First-principles data

We ran PET-OMat-S (machine-learned potential) on monoclinic Sc4InGaN6 in #10 and found that its bulk modulus is 188 GPa.
We ran r²SCAN on Cs2RbWO3F3 in R3 (remark: doubtful: the cells may differ in a second way, such as a distortion that only some of them made, so their differences needn't come from the stated change) and found that its static permittivity is 7.9.
When τ-MnAl (-1% uniaxial strain along [100]) is calculated with BEEF-vdW (remark: without LO-TO splitting), the top optical phonon is 331 cm-1.
When trigonal GeBi4STe6 in #164 is calculated with optPBE-vdW, the mean electron mass is 0.22 m_e.
We ran r²SCAN on tetragonal BeS in #136 (+4.5% biaxial strain in the (001) plane) and found that its lowest optical phonon at the zone centre (negative if imaginary) is 97.44 cm⁻¹, its mean lattice thermal conductivity at 300 K is 39.12 W/(m K), its lattice thermal conductivity across the c axis at 300 K is 30.26 W/(m K), its lattice thermal conductivity along the c axis at 300 K is 56.84 W/(m K) and its mean lattice thermal conductivity at 300 K with a single isotope of each element is 40.28 W/(m K).
We ran PBEsol+D3 on tetragonal CsBaCl3 in #127 (remark: doubtful) and found that its hole mass (harmonic mean over directions) is 2.063 m_e.
When tetragonal ZrAuAg in #107 is calculated with PET-OMAD-S (machine-learned potential), the volume is 18.2 Å³/atom.
We ran GGA-PBEsol on Sn5Ge4Si in Imm2 (+1.5% shear strain between [001] and [100]) (remark: without LO-TO splitting) and found that its top optical phonon is 329 cm-1.
When monoclinic CsNaCdO2 in #12 is calculated with GGA-PBEsol, the volume is 18.6 Å³/atom.
When Pb5S4Te in R-3m is calculated with HISS, the calculated band gap is 1.00 eV.
We ran HSE on trigonal SrCu2Se2 in #164 and found that its lattice constant a is 4.198 Å, its lattice constant c is 7.026 Å, its density is 5.771 g/cm³ and its mean distance to the nearest neighbour is 2.630 Å.
We ran r²SCAN on tetragonal BaWSe4 in #141 (+2% biaxial strain in the (001) plane) and found that its strain normal to the (001) plane is -0.732 %.
When K2SrPb2Se4 in C2/m is calculated with r²SCAN, the lowest optical phonon at the zone centre (negative if imaginary) is 31.31 cm⁻¹.
When hexagonal SrAuP in #194 is calculated with PET-OMat-S (machine-learned potential) (remark: without LO-TO splitting), the top optical phonon is 198 cm-1.
We ran vdW-DF2 on RuTiAl in I4mm (+4.5% shear strain between [110] and [001]) and found that its calculated band gap is 0.00 eV.
When tetragonal YZr2Ni2 in #139 is calculated with MACE-MPA-0 (machine-learned potential) (remark: doubtful: it relaxed to a cell whose proportions differ from the given one's by over 8%), the lowest optical phonon at the zone centre (negative if imaginary) is 63.54 cm⁻¹.